DFT results

Methoxo(methyl)bis(methylcyclopentadienyl)hafnium adsorbed on a full inhibitor layer of (dimethylamino)trimethylsilane (bound by SiMe3(NMe2) + H* → SiC3H9* + C2H7N; 2.5 per nm²) on amorphous HfO2 with 6.7 OH/nm² (surface cell area 1.19 nm², p = 10 Pa) was studied in transition-state theory on optB88-vdW//r2SCAN+rVV10 (remark: not checked against measurements; one patch of a glass that a learned potential made; with estimated vibrations), where its log₁₀ of the equilibrium fractional surface coverage of the undissociated molecule at 250 °C, reactions excluded equals -5.3.